Computed values

nickel monosilicide [Pnma, No. 62], freestanding 0.84-nm-thick (001)-oriented thin film, 12 atomic layers thick, terminated on each side by Si 0.59 Å above the next Ni plane before relaxation, ordered top-side N adsorption at 5.9×10¹⁴ atoms/cm², [010] transport at 300 K | r2SCAN meta-GGA (remark: not checked against measurements; for the clean film: a slightly lower magnetic state may exist) | ballistic conductance relative to the clean film along the same crystal direction 1.06